Calculated properties

Zr<sub>2</sub>TaSe<sub>6</sub> [C2/m], 2D sheet, 1 layer by LDA -> E<sub>vac</sub> − E<sub>F</sub> 5.25 eV